Q: What does r2SCAN give for Ba2Pd2Ge (space group Fdd2)?
A: The enthalpy of formation is -0.71 eV/atom.

Q: What does HSE06 with spin-orbit coupling give for GeCl (space group P6₃/mmc, No. 194)?
A: The calculated band-gap energy is 0.79 eV.

Q: What does r2SCAN give for Al₂In₂Ba (space group I4/mmm, No. 139)?
A: The average volume per atom is 26.6 Å3/atom.

Task: estimate the r2SCAN result for Ba2ZnBr6 (space group R-3).
Answer: magnetic moment 0.00 μB/atom